DFT results

Q: What does r2SCAN+rVV10 give for C13H16O4S (P21)?
A: The effective mass of holes in a direction inclined at 9° to [101] is 9.5 m_e, the hole effective mass along b is 13 m_e and the hole effective mass along [10−1] is 20 m_e.

Task: estimate the r2SCAN+rVV10 result for Pb5Te4S (R-3m).
Answer: electron DOS mass mde 0.42 m_e, effective density of states in the conduction band at room temperature 6.9e+18 cm⁻³, CB1–CB2 separation 0.50 eV, hole effective mass mp* 0.17 m_e, hole DOS mass mdh 0.19 m_e and effective density of states at the valence band edge at room temperature 2.1e+18 cm⁻³

Task: estimate the r2SCAN+U+rVV10 shifted to the HSE06 gap result for NaFeCl5 (C2/c).
Answer: calculated absorption onset relative to the band gap 0.06 eV, lowest photon energy with direct absorption coefficient α_dir ≥ 10 μm⁻¹ 1.27 eV, α_dir(589 nm) 14 per μm and ideal PCE at 0.5 μm absorber thickness (direct transitions only) 31.4 %

Q: What does r2SCAN meta-GGA give for Ni7Ge3 (C2/m)?
A: The shear modulus G is 56.5 GPa, the elastic modulus is 154 GPa, the Poisson's ratio ν is 0.37, the density ρ is 9.21 g/cm3, the bulk modulus is 189 GPa and the universal anisotropy index (5G_V/GR + KV/KR − 6) is 2.2.

Task: estimate the r2SCAN+rVV10 result for TlRhO2 (P21/m).
Answer: hole DOS mass mdh 12 m_e, effective density of states at the valence band edge at room temperature 1.1e+21 cm⁻³ and splitting of the top two valence bands 0.21 eV

Q: What does r2SCAN + spin-orbit coupling give for C10H6CaN4O4 (I41/amd)?
A: The SOC-induced valence-band spin splitting is 0.00 meV, the valence-band spin-splitting coefficient α is 0.00 eV Å, the SOC-induced conduction-band spin splitting is 0.00 meV and the linear spin-splitting coefficient of the conduction band is 0.00 eV Å.

Task: estimate the r2SCAN meta-GGA result for Sc6P3SeS2 (C2/m).
Answer: DOS(EF) 0.37 per eV per atom

Q: What does r2SCAN meta-GGA give for Zn2Al (P-3m1)?
A: The Al quadrupolar coupling constant CQ (absolute value) is 1.42 MHz and the highest ν_NQR(Al) is 0.427 MHz.